Simulation summary

HSEsol+SOC gives CuCdLa2Si2 in P-6m2 a calculated band gap of 0.00 eV.